First-principles data

amorphous phase of In-Ga-Zn-O with 5:1:6 cation stoichiometry, Zn atom (bonded to 5 O; 3.57 Å from the defect) at an O vacancy holding one H (charge +1; as H on metal; the missing O was bonded to 3 In and 1 Zn; nearest metals Zn at 2.0 Å, In at 2.3 Å, In at 2.4 Å, In at 2.8 Å and In at 2.8 Å) by r2SCAN (remark: not checked against measurements; a learned potential made the glass; without the cell's charged background, about 0.2 eV higher per unit of positive charge; with the core hole its sign may differ) => initial-state Zn 1s binding energy relative to the average for zinc in the defect-free film 0.07 eV, initial-state zinc 1s core-electron binding energy minus that of the same atom without the defect -0.06 eV
polar orthorhombic (Pca21) ZrO2 with La on 6.25% of the cation sites and Cl on 3.12% of the anion sites, stress-free, one quasi-random Zr30La2O62Cl2 cell, single domain, axis 1 the long one and 3 along the polarization as counted from fluorite by LDA (remark: not checked against measurements) => elastic stiffness constant C11 357 GPa, elastic stiffness constant C22 345 GPa, elastic stiffness constant C33 323 GPa, elastic stiffness constant C23 115 GPa, elastic stiffness constant C13 108 GPa, elastic stiffness constant C12 150 GPa
amorphous In-Ga oxide (In:Ga = 3:1), In atom (neighbours O at 2.16, 2.18, 2.21, 2.29, 2.39 and 2.60 Å; H at 1.84 Å; nearest metal In at 3.28 Å; 1.84 Å from the defect) at interstitial H (charge -1; as H on metal; nearest metals In at 1.8 Å, In at 2.1 Å, In at 2.3 Å, In at 2.8 Å and In at 3.5 Å) by r2SCAN (remark: not checked against measurements; a learned potential made the glass; usually not the lowest form at this charge; without the cell's charged background, about 0.2 eV higher per unit of positive charge; with the core hole its sign may differ) => initial-state In 1s binding energy relative to the average for indium in the defect-free film 0.17 eV, initial-state indium 1s core-electron binding energy minus that of the same atom without the defect -0.22 eV
Nb2N (P-31m), interstitial Ga by optB86b-vdW on r2SCAN geometries (remark: not checked against measurements; it pushes an atom of N off its site) => heat of solution of Ga from bulk gallium 4.37 eV
reaction AlH(Cp)* → Al(Cp)* + H* on Al-terminated D023-ZrAl3(110) by optB88-vdW//rev-vdW-DF2 (remark: the same calculation in rev-vdW-DF2 missed its lab check) => intrinsic activation energy of the surface step, from the adsorbed reactant 0.19 eV
amorphous phase of In-Ga-Zn-O with 1:3:2 cation stoichiometry, Ga atom (bonded to 4 O; 2.43 Å from the defect) at interstitial H (charge -1; as H on metal; nearest metals In at 1.8 Å, In at 2.3 Å, Ga at 2.4 Å, Ga at 2.7 Å and Ga at 3.1 Å) by LAK on r2SCAN geometries (remark: such values missed their lab check; a learned potential made the glass; usually not the lowest form at this charge; includes a lasting rearrangement of the glass) => ⁷¹Ga quadrupolar coupling constant C_Q 11.6 MHz
amorphous In-Zn-O with In:Zn = 2:1, H atom (of a hydroxyl; nearest O at 0.970 and 2.41 Å; its O has In at 2.21 Å (which has 6 O), In at 2.30 Å (5 O), In at 2.37 Å (6 O)) at interstitial H (charge +1; as a hydroxyl; nearest metals In at 2.6 Å, In at 2.6 Å, In at 2.9 Å, In at 3.4 Å and In at 3.5 Å) by r2SCAN (remark: such values missed their lab check, which had only other elements; a learned potential made the glass) => ²H quadrupole coupling constant C_Q 0.291 MHz, EFG asymmetry parameter η 0.06
Pca2₁ Hf0.5Zr0.5O2 with 6.25% Sc on cation sites and 3.12% Cl on anion sites, zero stress, single Hf15Zr15Sc2O62Cl2 SQS, lowest-energy unconstrained switching path found, 32 f.u. reversed by LDA (remark: not checked against measurements) => activation barrier for ferroelectric switching 40.5 meV per formula unit
gaseous SiF(OH)3, name: fluorotrihydroxysilane by G0W0@ωB97X-D3(BJ)//ωB97X-D3(BJ) => EB of occupied level 7 (numbered from the HOMO, degenerate levels grouped) 16.2 eV, EB of occupied level 8 (numbered from the HOMO, degenerate levels grouped) 17.6 eV, EB of occupied level 9 (numbered from the HOMO, degenerate levels grouped) 18.7 eV
Si2H6 adsorbed on Si-terminated MnP-type RhSi(011) (axes b < a < c) precovered with 4.4 CH2CHCH2 per nm², 1.58 nm² cell by rev-vdW-DF2 (remark: an adsorbed state may be short-lived) => d_max(Si-H) within the adsorbate 1.50 Å, adsorbate Si–Si bond length 2.34 Å
Y3Al5O12 garnet, Al-site Re, Wyckoff 16a site, 6-fold coordinated by O, mean neighbour distance 1.92 Å by HSE06 => lower limit of the stable charge states -2 e
the aqueous oxidation of the Ge-Ge bond of GeH3-GeH3 (a cluster model of germanium) by ClO⁻, 3 further explicit waters, etchant at 1 mol/L, one-step oxidation by PBE0-D3(BJ)/SMD//B3LYP-D4 (remark: this method missed its lab check) => ΔG of the reactant complex vs. separated reactants (25 °C) 31.5 kJ mol⁻¹, Gibbs energy of the transition state relative to the separated reactants (2 Ge-O bonds form, Ge-Ge breaks and O-Cl breaks, 25 °C) 115.8 kJ/mol, ΔG of the product complex vs. separated reactants (25 °C) -295.2 kJ mol⁻¹
aluminium nitride (AlN), complex of Al-site Zn and N-site S, q = +1, S = 1/2, approximate Cs symmetry by DD-PBE0 on HSE06 geometries => total spin population on the Al atoms 0.00 electrons, total spin population on the N atoms 0.90 electrons, total spin population on the S atoms 0.04 electrons, total spin population on the Zn atoms 0.05 electrons
initially bare TiN(100), after adsorbing 8.4 I per nm², reaction I(g) → I(surface), 0.71 nm² cell by rev-vdW-DF2//r2SCAN+rVV10 (remark: not checked against measurements) => average reaction energy from zero to this coverage -2.32 eV
amorphous phase of In-Ga-Zn-O with 4:2:3 cation stoichiometry, H atom (neighbours Ga at 1.62 Å (which has 2 O), In at 2.06 Å (5 O); nearest O at 2.36 and 2.48 Å) at an O vacancy with one H 2.8 Å away (charge 0; as H on metal; the missing O was bonded to 2 In and 1 Ga; the metals nearest to the vacant site are Ga at 1.8 Å, Ga at 2.3 Å, In at 2.4 Å, Zn at 2.5 Å and In at 2.9 Å) by HSE06 on r2SCAN geometries (remark: a learned potential made the glass; it may ionize in a larger cell; this form is never the stable one in HSE06) => local s spin magnetization inside the PAW sphere 0.038 electrons
MoN (Pnma), Ar migration by the interstitial mechanism, at rest Ar takes a site of N and pushes that atom out by r2SCAN+rVV10 on rescaled r2SCAN geometries (remark: not checked against measurements; the small cell strains the interstitial, raising its energy; the barrier along one axis is at rougher settings; one hop wasn't confirmed by a DFT saddle, so a barrier may be higher) => activation energy for migration along [010] neglecting zero-point energy 2.28 eV, activation energy for migration parallel to [010] including r2SCAN zero-point energy 2.28 eV